Computed values

crystal & system & method & remark & result \\
\hline
amorphous HfO2 with 6.7 OH per nm² & reaction O-H* + Hf(NMe2)4 → O-Hf(NMe2)3* + HNMe2 (Hf(NMe2)4 = tetrakis(dimethylamido)hafnium) at a full inhibitor layer of benzoic acid (bound by PhCOOH + OH* → C7H5O2* + H2O; 5.0 per nm²), 1.19 nm² cell, gas at 10 Pa & transition-state theory on optB88-vdW//r2SCAN+rVV10 & not checked against measurements; from a constrained structure, not a true saddle; one patch of a glass that a learned potential made; the final products' energy is unknown; with estimated vibrations & log10 of net reaction events per site per second at 150 °C, disregarding competing reactions -106.3; log10 of net reaction events per site per second at 250 °C, disregarding competing reactions -87.0; log10 of net reaction events per site per second at 350 °C, disregarding competing reactions -73.9 \\
clean c-TaN(100), distorted & reaction Ru(acac)3 → Ru(acac)2* + acac* (Ru(acac)3 = tris(acetylacetonato)ruthenium), 1.54 nm² supercell, gas pressure 10 Pa & transition-state theory on rev-vdW-DF2//r2SCAN+rVV10 & this method missed its lab check on sticking probabilities; a structure isn't fully relaxed; crowded by its periodic images; from a constrained structure, not a true saddle; its electronic state is in doubt; the adsorbed molecule has a nearly broken bond; the ideal slab's distortion is peculiar to this cell; with estimated vibrations & log10 of net reaction events per site per second at 150 °C, disregarding competing reactions 4.1; log10 of net reaction events per site per second at 250 °C, disregarding competing reactions 4.1; log10 of net reaction events per site per second at 350 °C, disregarding competing reactions 4.0; log10 of net reaction events per site per second at 450 °C, disregarding competing reactions 4.0 \\
OH-terminated wurtzite ZnO(0001) with a bridging hydroxyl density of 5.6 nm⁻² & reaction O-H* + Ru(dmbd)(CO)3 → O-Ru(CO)3(dmbd·H)* (Ru(dmbd)(CO)3 = tricarbonyl(2,3-dimethylbutadiene)ruthenium), 1.08 nm² supercell, gas pressure 10 Pa & transition-state theory on rev-vdW-DF2//r2SCAN+rVV10 & this method missed its lab check on sticking probabilities; a lower path may exist; a lower, reacted state exists; the polar slab has an unscreened field; the product can fall back, so it assumes a further step that takes 1 s; with estimated vibrations & log10 of net reaction events per site per second at 150 °C, disregarding competing reactions -15.1; log10 of net reaction events per site per second at 250 °C, disregarding competing reactions -12.7; log10 of net reaction events per site per second at 350 °C, disregarding competing reactions -12.2; log10 of net reaction events per site per second at 450 °C, disregarding competing reactions -12.8 \\
bare TiN(100) & reaction C4H7O2* + H2 → nPrCOOH + H* at a full inhibitor layer of butanoic acid (bound by nPrCOOH → C4H7O2* + ½ H2; 5.6 per nm²), 1.78 nm² cell, gas at 10 Pa & transition-state theory on optB88-vdW//r2SCAN+rVV10 & r2SCAN+rVV10 missed its lab check on layers' densities and losses; other bonds change too; the loss may only thin the layer & log10 of net reaction events per site per second at 150 °C, disregarding competing reactions -28.2; log10 of net reaction events per site per second at 250 °C, disregarding competing reactions -22.0; log10 of net reaction events per site per second at 350 °C, disregarding competing reactions -17.9; log10 of net reaction events per site per second at 450 °C, disregarding competing reactions -15.0 \\
amorphous Ta2O5 with 4.7 OH per nm², carrying the product of Ru(PhEt)(Et-chd) → RuC8H12* + C8H10* (and then C8H10 leaves to the gas) & reaction Ru(Et-chd)* + H2 → RuH(Et-chd·H)*, 1.27 nm² supercell, gas pressure 10 Pa & transition-state theory on optB88-vdW//r2SCAN+rVV10 & not checked against measurements; a barrierless path may exist; a lower path may exist; includes a rearrangement of the surface; one patch of a glass that a learned potential made; the path runs on past a lower product; the precursor's own reaction is doubtful; the product can fall back, so it assumes a further step that takes 1 s; the slab has a lower form; with estimated vibrations & log10 of net reaction events per site per second at 150 °C, disregarding competing reactions -19.2; log10 of net reaction events per site per second at 250 °C, disregarding competing reactions -17.7; log10 of net reaction events per site per second at 350 °C, disregarding competing reactions -16.7; log10 of net reaction events per site per second at 450 °C, disregarding competing reactions -16.0 \\
amorphous SiO2 with 4.1×10¹⁴ OH/cm² & reaction C6H6O3P* + H* → PhPO3H2 at a full inhibitor layer of phenylphosphonic acid (bound by PhPO3H2 + OH* → PC6H6O3* + H2O; 3.4 per nm²), supercell area of 1.45 nm² & transition-state theory on r2SCAN+rVV10 & this method missed its lab check on layers' densities and losses; one patch of a glass that a learned potential made; the loss may only thin the layer; the saddle may be that of another motion; the slab has a lower form & log10 of net reaction events per site per second at 150 °C, disregarding competing reactions -22.9; log10 of net reaction events per site per second at 250 °C, disregarding competing reactions -14.5; log10 of net reaction events per site per second at 350 °C, disregarding competing reactions -8.8; log10 of net reaction events per site per second at 450 °C, disregarding competing reactions -4.8 \\
bare platinum(111) & reaction Ru(tmm)(CO)3 → C7H5O3Ru* + H* (by C-H scission; Ru(tmm)(CO)3 = tricarbonyl(trimethylenemethane)ruthenium) at a full inhibitor layer of 3-hexyne (bound by hexyne → C6H9* + ½ H2; 3.0 per nm²), less one molecule per cell,, 1.67 nm² supercell, gas pressure 10 Pa & transition-state theory on optB88-vdW//r2SCAN+rVV10 & not checked against measurements; assumes that the H is carried off; with estimated vibrations & log10 of net reaction events per site per second at 150 °C, disregarding competing reactions -5.9; log10 of net reaction events per site per second at 250 °C, disregarding competing reactions -5.1; log10 of net reaction events per site per second at 350 °C, disregarding competing reactions -4.6 \\
amorphous Al2O3 with 7.2×10¹⁴ OH/cm² & reaction [C6H6N]* + GaCl3 → Cl* + [C6H6N]GaCl2 at a full inhibitor layer of aniline (bound by aniline + OH* → C6H6N* + H2O; 4.5 per nm²), 1.11 nm² supercell, gas pressure 10 Pa & transition-state theory on ωB97M-V//r2SCAN+rVV10 & not checked against measurements; an unconfirmed saddle; one patch of a glass that a learned potential made; the slab has a lower form; with estimated vibrations & log10 of net reaction events per site per second at 150 °C, disregarding competing reactions -13.7; log10 of net reaction events per site per second at 250 °C, disregarding competing reactions -11.5; log10 of net reaction events per site per second at 350 °C, disregarding competing reactions -10.0 \\
adsorbate-free (010) face of NiSi (Miller indices referred to the Pnma cell with b shortest) & reaction Hf(NMe2)4 → Hf(NMe2)3* + NMe2* (Hf(NMe2)4 = tetrakis(dimethylamido)hafnium) at a full inhibitor layer of butanethiol (bound by BuSH → C4H9S* + H*; 4.4 per nm²), 1.13 nm² supercell, gas pressure 10 Pa & transition-state theory on r2SCAN+rVV10 & not checked against measurements; crowded by its periodic images; from a constrained structure, not a true saddle; the final products' energy is unknown; the slab has a lower form; with estimated vibrations & log10 of net reaction events per site per second at 150 °C, disregarding competing reactions -56.5; log10 of net reaction events per site per second at 250 °C, disregarding competing reactions -47.0; log10 of net reaction events per site per second at 350 °C, disregarding competing reactions -40.6 \\
hydrogen-passivated Si0.5Ge0.5(100)-(2×1) surface with a single H on every dimer atom & reaction Si-H* + SiH3Cl → Si-SiH3* + HCl, 1.22 nm² supercell, gas pressure 10 Pa & transition-state theory on HSE06-D3(BJ)//r2SCAN+rVV10 & r2SCAN+rVV10 missed its lab check on sticking probabilities; one random arrangement of the alloy; with estimated vibrations & log10 of net reaction events per site per second at 150 °C, disregarding competing reactions -15.5; log10 of net reaction events per site per second at 250 °C, disregarding competing reactions -12.2; log10 of net reaction events per site per second at 350 °C, disregarding competing reactions -9.9; log10 of net reaction events per site per second at 450 °C, disregarding competing reactions -8.3 \\
bare copper(111) & reaction C4H3S* + H2 → thiophene + H* at a full inhibitor layer of thiophene (bound by thiophene → C4H3S* + ½ H2; 4.7 per nm²), 1.48 nm² supercell, gas pressure 10 Pa & transition-state theory on optB88-vdW//r2SCAN+rVV10 & r2SCAN+rVV10 missed its lab check on layers' densities and losses; the loss may only thin the layer & log10 of net reaction events per site per second at 150 °C, disregarding competing reactions -11.2; log10 of net reaction events per site per second at 250 °C, disregarding competing reactions -8.5; log10 of net reaction events per site per second at 350 °C, disregarding competing reactions -6.7; log10 of net reaction events per site per second at 450 °C, disregarding competing reactions -5.4 \\
bare iridium(111) & reaction MoCl5 → MoCl4* + Cl* at a full inhibitor layer of aniline (bound by aniline → aniline*; 1.3 per nm²), 1.59 nm² supercell, gas pressure 10 Pa & transition-state theory on rev-vdW-DF2//r2SCAN+rVV10 & not checked against measurements; with estimated vibrations & log10 of net reaction events per site per second at 250 °C, disregarding competing reactions 4.1; log10 of net reaction events per site per second at 400 °C, disregarding competing reactions 4.1; log10 of net reaction events per site per second at 550 °C, disregarding competing reactions 4.0 \\
Ru(0001) surface covered by a quarter monolayer of oxygen on hcp sites in a (2×2) pattern & reaction [C6H6N]* + MoCl5 → Cl* + [C6H6N]MoCl4* at a full inhibitor layer of aniline (bound by aniline → C6H6N* + ½ H2; 4.0 per nm²), 1.76 nm² supercell, gas pressure 10 Pa & transition-state theory on rev-vdW-DF2//r2SCAN+rVV10 & not checked against measurements; an unconfirmed saddle; each molecule is taken to wait as the bound ion; the adsorbed precursor is ionized, so this holds only at about one per cell; the product can fall back, so it assumes a further step that takes 1 s; with estimated vibrations & log10 of net reaction events per site per second at 250 °C, disregarding competing reactions -12.9; log10 of net reaction events per site per second at 400 °C, disregarding competing reactions -10.3; log10 of net reaction events per site per second at 550 °C, disregarding competing reactions -8.9 \\
bare tungsten(110) & reaction Hf(NMe2)4 → Hf(NMe2)3* + NMe2* (Hf(NMe2)4 = tetrakis(dimethylamido)hafnium) at a full inhibitor layer of butanethiol (bound by BuSH → C4H9S* + ½ H2; 6.1 per nm²), less one molecule per cell,, 1.48 nm² supercell, gas pressure 10 Pa & transition-state theory on optB88-vdW//r2SCAN+rVV10 & not checked against measurements; from a constrained structure, not a true saddle; the final products' energy is unknown; the reference layer relaxed to a lower form; with estimated vibrations & log10 of net reaction events per site per second at 150 °C, disregarding competing reactions -61.5; log10 of net reaction events per site per second at 250 °C, disregarding competing reactions -51.1; log10 of net reaction events per site per second at 350 °C, disregarding competing reactions -44.0 \\
2×1 reconstruction of Si(100) with one OH and one H coadsorbed on each dimer and OH at the same end of every dimer in a row & reaction Si-H* + Hf(NEtMe)4 → Si-Hf(NEtMe)3* + HNEtMe (Hf(NEtMe)4 = tetrakis(ethylmethylamido)hafnium), 1.18 nm² supercell, gas pressure 10 Pa & transition-state theory on optB88-vdW//r2SCAN+rVV10 & r2SCAN+rVV10 missed its lab check on sticking probabilities; crowded by its periodic images; with estimated vibrations & log10 of net reaction events per site per second at 150 °C, disregarding competing reactions -0.7; log10 of net reaction events per site per second at 250 °C, disregarding competing reactions -1.5; log10 of net reaction events per site per second at 350 °C, disregarding competing reactions -2.1; log10 of net reaction events per site per second at 450 °C, disregarding competing reactions -2.5 \\
disordered RuO2 layer on Ru(0001), with 3.8 OH per nm² (a model of ruthenium's native oxide) & reaction RuCpEt(CO)2 → RuC7H5O2* + C2H5* (RuCpEt(CO)2 = dicarbonyl(cyclopentadienyl)(ethyl)ruthenium), 1.57 nm² supercell, gas pressure 10 Pa & transition-state theory on rev-vdW-DF2//r2SCAN+rVV10 & this method missed its lab check on sticking probabilities; its electronic state is in doubt; one patch of a glass that a learned potential made & log10 of net reaction events per site per second at 150 °C, disregarding competing reactions -6.0; log10 of net reaction events per site per second at 250 °C, disregarding competing reactions -4.9; log10 of net reaction events per site per second at 350 °C, disregarding competing reactions -4.1; log10 of net reaction events per site per second at 450 °C, disregarding competing reactions -4.8 \\
bare molybdenum(110) & reaction C5H13O2Si* + H2 → C5H14O2Si + H* at a full inhibitor layer of trimethoxy(propyl)silane (bound by Si(nPr)(OMe)3 → SiC5H13O2* + CH2O* + ½ H2; 2.0 per nm²), 1.54 nm² supercell, gas pressure 10 Pa & transition-state theory on r2SCAN+rVV10 & this method missed its lab check on layers' densities and losses; a lower path may exist; an unconfirmed saddle; the loss may only thin the layer; the saddle may be that of another motion; with estimated vibrations & log10 of net reaction events per site per second at 150 °C, disregarding competing reactions -9.5; log10 of net reaction events per site per second at 250 °C, disregarding competing reactions -6.6; log10 of net reaction events per site per second at 350 °C, disregarding competing reactions -4.9; log10 of net reaction events per site per second at 450 °C, disregarding competing reactions -3.6 \\
wurtzite CoO(0001) with 5.7 bridging OH per nm² (a model of native cobalt oxide) & reaction O-H* + MoO2Cl2 → O-MoO2Cl* + HCl at a full inhibitor layer of 3-hexyne (bound by hexyne + H* → C6H11*; 2.8 per nm²), less one molecule per cell,, 1.40 nm² supercell, gas pressure 10 Pa & transition-state theory on HSE06-D3(BJ)//r2SCAN+rVV10 & not checked against measurements; other bonds change too; with estimated vibrations & log10 of net reaction events per site per second at 250 °C, disregarding competing reactions 4.1; log10 of net reaction events per site per second at 400 °C, disregarding competing reactions 4.2; log10 of net reaction events per site per second at 550 °C, disregarding competing reactions 4.1 \\
bare (100) face of TiC & reaction C4H9S* → C4H9* + S* at a full inhibitor layer of butanethiol (bound by BuSH → C4H9S* + H*; 2.5 per nm²), supercell area of 1.21 nm² & transition-state theory on r2SCAN+rVV10 & this method missed its lab check on layers' densities and losses; a product that is written as adsorbed lies loose; the loss may only thin the layer; the product can fall back, so it assumes a further step that takes 1 s; the products may lie far above their lowest places; with estimated vibrations & log10 of net reaction events per site per second at 150 °C, disregarding competing reactions -3.6; log10 of net reaction events per site per second at 250 °C, disregarding competing reactions -2.7; log10 of net reaction events per site per second at 350 °C, disregarding competing reactions -2.1; log10 of net reaction events per site per second at 450 °C, disregarding competing reactions -1.7 \\
amorphous TiO2 with 4.1 OH per square nanometre, following O-H* + MoOCl4 → O-MoOCl3* + HCl & reaction MoOCl3* + H2 → MoHCl3(OH)*, 1.46 nm² supercell, gas pressure 10 Pa & transition-state theory on HSE06-D3(BJ)//r2SCAN+rVV10 & not checked against measurements; one patch of a glass that a learned potential made; the product can fall back, so it assumes a further step that takes 1 s; with estimated vibrations & log10 of net reaction events per site per second at 150 °C, disregarding competing reactions -17.5; log10 of net reaction events per site per second at 250 °C, disregarding competing reactions -15.6; log10 of net reaction events per site per second at 350 °C, disregarding competing reactions -14.7; log10 of net reaction events per site per second at 450 °C, disregarding competing reactions -14.1 \\
β-Si3N4(0001) with 6.0 Si-H and 6.0 NH per nm² & reaction Si-H* + Ru(tmm)(CO)3 → Si-Ru(CO)3(tmm·H)* (Ru(tmm)(CO)3 = tricarbonyl(trimethylenemethane)ruthenium), 1.50 nm² cell, gas at 10 Pa & transition-state theory on rev-vdW-DF2//r2SCAN+rVV10 & this method missed its lab check on sticking probabilities; from a constrained structure, not a true saddle; the product can fall back, so it assumes a further step that takes 1 s; with estimated vibrations & log10 of net reaction events per site per second at 150 °C, disregarding competing reactions -19.9; log10 of net reaction events per site per second at 250 °C, disregarding competing reactions -18.8; log10 of net reaction events per site per second at 350 °C, disregarding competing reactions -18.2; log10 of net reaction events per site per second at 450 °C, disregarding competing reactions -17.7 \\
bare cobalt(0001) & reaction CoCp2 → C10H9Co* + H* (by C-H scission; CoCp2 = bis(cyclopentadienyl)cobalt) at a full inhibitor layer of butanethiol (bound by BuSH → C4H9S* + ½ H2; 6.1 per nm²), less one molecule per cell,, 1.47 nm² supercell, gas pressure 10 Pa & transition-state theory on r2SCAN+rVV10 & not checked against measurements; a higher saddle may lie on the way; an unconfirmed saddle; assumes that the H is carried off; with estimated vibrations & log10 of net reaction events per site per second at 150 °C, disregarding competing reactions -10.6; log10 of net reaction events per site per second at 250 °C, disregarding competing reactions -8.9; log10 of net reaction events per site per second at 350 °C, disregarding competing reactions -7.6 \\
hydroxylated m-ZrO2(-111) surface (4.5 bridging OH/nm²) & reaction C2H5O* + H2 → EtOH + H* at a full inhibitor layer of ethanol (bound by EtOH + OH* → C2H5O* + H2O; 4.5 per nm²), 1.33 nm² supercell, gas pressure 10 Pa & transition-state theory on ωB97M-V//r2SCAN+rVV10 & r2SCAN+rVV10 missed its lab check on layers' densities and losses & log10 of net reaction events per site per second at 150 °C, disregarding competing reactions -17.9; log10 of net reaction events per site per second at 250 °C, disregarding competing reactions -13.1; log10 of net reaction events per site per second at 350 °C, disregarding competing reactions -10.0; log10 of net reaction events per site per second at 450 °C, disregarding competing reactions -7.9 \\
amorphous InGaZnO4 with 6.9×10¹⁴ OH/cm² & reaction O-H* + Ru(EtCp)2 → O-Ru(EtCp)* + EtCpH (Ru(EtCp)2 = bis(ethylcyclopentadienyl)ruthenium) at a full inhibitor layer of aniline (bound by aniline + OH* → C6H6N* + H2O; 4.3 per nm²), less one molecule per cell,, 1.16 nm² supercell, gas pressure 10 Pa & transition-state theory on r2SCAN+rVV10 & not checked against measurements; a spectator ligand has slipped on or left its metal; an upper limit; assumes that the by-product leaves freely; crowded by its periodic images; from a constrained structure, not a true saddle; one patch of a glass that a learned potential made; the final products' energy is unknown; the slab has a lower form; with estimated vibrations & log10 of net reaction events per site per second at 150 °C, disregarding competing reactions -33.3; log10 of net reaction events per site per second at 250 °C, disregarding competing reactions -27.2; log10 of net reaction events per site per second at 350 °C, disregarding competing reactions -23.1 \\